{"compound": "monoclinic Pt2CuAl4", "space_group": "C2/m, No. 12", "method": "DFT-r2SCAN", "mean distance from the Pt site to its 11 nearest neighbours [Å]": 2.708}